r²SCAN run on Cd8S6SeTe in No. 160, ε_[0001] = -2%, uniaxial finished: V/N = 27 Å3/atom
BEEF-vdW run on CaCdGa3 in No. 119 finished: V/N = 22 Å3/atom
HISS run on Cs3VO4 (cesium orthovanadate) in No. 44 finished: V/N = 24 Å3/atom
rVV10 run on Nb3Se8Ta in No. 166 finished: V/N = 23 Å3/atom